Simulation summary

## gaseous BCl, name: boron monochloride
binary-encounter-Bethe (BEB) theory on G0W0 levels//ωB97X-D3(BJ) results
remark: not checked against measurements
total electron-impact ionization cross section at 12 eV: 0.262 Å²
total electron-impact ionization cross section at 15 eV: 0.817 Å²
total electron-impact ionization cross section at 20 eV: 2.08 Å²
total electron-impact ionization cross section at 30 eV: 3.77 Å²
total electron-impact ionization cross section at 50 eV: 5.04 Å²
total electron-impact ionization cross section at 70 eV: 5.21 Å²

## gaseous InBr3(NCMe), name: (acetonitrile)tribromoindium
binary-encounter-Bethe (BEB) theory on G0W0 levels//ωB97X-D3(BJ) results
remark: not checked against measurements
total electron-impact ionization cross section at 12 eV: 1.88 Å²
total electron-impact ionization cross section at 15 eV: 5.57 Å²
total electron-impact ionization cross section at 20 eV: 10.9 Å²
total electron-impact ionization cross section at 30 eV: 17.8 Å²
total electron-impact ionization cross section at 50 eV: 22.9 Å²
total electron-impact ionization cross section at 70 eV: 23.5 Å²